Simulation summary

| compound | system | functional | remark | binding energy Eb of the hafnium 4f7/2 level with respect to the vacuum level of the surface without adsorbates (calibrated to one measured line) [eV] |
|---|---|---|---|---|
| HfO2 (amorphous, 6.7 surface F per nm²) | surface Hf atom (bonded to 5 O and F, and to Cl of the adsorbate; 3.4 Å below the adsorbate-free surface's top heavy atom) beside intact adsorbed SiCl4, coverage = 0.84/nm2 | PBEsol ΔSCF on r2SCAN+rVV10 geometries | its lab check passed, but had no case like this; one small patch, and a learned potential made the glass; the surface is metastable, as it has a lower form; its calibration, in a metal, may not carry over; at best metastable, as a reacted form is lower; less sure for a transition metal in a compound | 22.21 |